Calculated properties

r²SCAN+rVV10 run on Ag2TeSeS2 (Cc) finished: average Ag Bader charge = 0.42 e, average Te Bader charge = 1.06 e, average Se Bader charge = -0.52 e, average S Bader charge = -0.69 e
r2SCAN run on Cs5PtAu2 (Pbam) finished: average Cs Bader charge = 0.67 e, average Pt Bader charge = -1.41 e, average Au Bader charge = -0.97 e